At the GGA-PBEsol level, PbCdSSe (space group P3m1) (-1% uniaxial strain along [11-20]) (remark: doubtful) shows a conduction-band effective mass of 0.27 m_0.